Task: estimate the r2SCAN+rVV10 result for the band of the bend of OH bonded to Si (the 2nd highest in wavenumber of 4 such; one mode per cell) at the reacting site after the step O-Ru(C5H5)* + HCOOH → O-Ru(O2CH)* + CpH (earlier: RuCp2 binds at O-H and loses Cp as CpH) on (101) surface of α-cristobalite SiO2 with 4.9 Q³ silanols/nm² (supercell cross-section 1.6 nm²) (remark: the product may have lower forms).
Answer: share of the assigned vibration in the band 66 %